r²SCAN gives PtS2Sc6 in P-62m a bulk modulus B of 89 GPa.
PBEsol predicts that Ag3Pt2 in R-3m has a bulk modulus B of 182 GPa.